Computed values

| Crystal | Functional | Remark | Result |
|---|---|---|---|
| electron-impact ion-pair formation from gas-phase ScI2(OH) yielding ScI2⁺ and OH⁻ | ωB97M-V//ωB97X-D3(BJ) | not checked against measurements | thermodynamic threshold (T = 0 K) 10.81 eV |
| Rh(cyclo[CCHCHCHCH])(C2H4)2 adsorbed on Si-terminated MnP-type RhSi(011) (axes b < a < c) | rev-vdW-DF2 | - | net charge of the adsorbed species by Bader analysis -0.90 e; adsorption-induced work function change at a coverage of one adsorbate per 1.58 nm² -0.59 eV; top harmonic vibrational frequency of the adsorbed species 3117 cm⁻¹ |